Mo(110), with half a layer of O in threefold hollows (2×1), N atom (bonded to C and N, and to Mo of the surface) of intact adsorbed 1,2,4-triazole, coverage 0.89 per nm²; RPBE ΔSCF on r2SCAN+rVV10 geometries (remark: its lab check passed, but had no case like this); binding energy Eb of the nitrogen 1s level with respect to the Fermi energy after calibration to one experimental line 400.21 eV